Computed values

Calculations on W_Hf in free-standing monolayer 1T-HfSe2 with HSE06 (remark: such sites, shapes and spins missed their lab check) yield a Bader (QTAIM) charge of the W atom, q = 0 of 1.45 e, a N_↑ − N_↓ (q = -1) of 3 μB, a minimum W–Se distance for defect charge -1 of 2.64 Å and a Bader (QTAIM) charge of the W atom, q = -1 of 1.27 e. With r2SCAN, we obtain for W on In's site in bixbyite In2O3 (Ia-3) (on the 24d site with 6 O neighbours at a mean 2.19 Å) a Bader charge of the W atom in charge state +3 of 3.12 e. Calculations on a W dopant on an As site (W_As) in monoclinic arsenic(III) selenide (As2Se3) (C2/m) (at the 4i position with 6 Se nearest neighbours at 2.68 Å on average) with r²SCAN+rVV10 yield a Bader charge of the W atom in charge state +3 of 1.54 e, a Bader charge of the W atom in charge state +1 of 1.40 e, a Bader charge of the W atom in charge state 0 of 1.41 e and a Bader charge of the W atom in charge state -4 of 1.18 e. With HSE06, we obtain for a single W atom adsorbed on a suspended 2H-MoS2 monolayer (remark: the same atoms are lower as another defect; such sites, shapes and spins missed their lab check) a Bader (QTAIM) charge of the W atom, q = +1 of 1.05 e, a N_↑ − N_↓ (q = 0) of 0.0 μB, a minimum W–S distance for defect charge 0 of 2.29 Å, a W height above the top atomic layer in charge state 0 of 0.03 Å, a Bader (QTAIM) charge of the W atom, q = 0 of 0.99 e and a N_↑ − N_↓ (q = -1) of 1 μB. With r²SCAN+rVV10, we obtain for W at an interstitial site (W_i) in γ-indium(II) selenide a Bader charge of the W atom in charge state +3 of 1.31 e and a Bader charge of the W atom in charge state 0 of 0.77 e. Calculations on interstitial W in rutile GeO2 (P42/mnm) with r2SCAN (remark: this charge state isn't settled) yield a Bader charge of the W atom in charge state +3 of 2.32 e and a Bader charge of the W atom in charge state +2 of 1.97 e. Calculations on W at an interstitial site (W_i) in monoclinic ordered Sc0.125Al0.875N (Cm) (atomically ordered alloy) with r2SCAN (remark: this charge state isn't settled) yield a Bader charge of the W atom in charge state +2 of 0.86 e. Calculations on a W dopant on a Hf site (W_Hf) in polar orthorhombic hafnium dioxide (Pca2_1) with r2SCAN yield a Bader charge of the W atom in charge state -4 of 0.95 e. Calculations on W on Ge's site in cristobalite-like GeSe2 (I-42d) with r²SCAN+rVV10 yield a Bader charge of the W atom in charge state +2 of 1.47 e, a Bader charge of the W atom in charge state +1 of 1.40 e and a Bader charge of the W atom in charge state 0 of 1.30 e.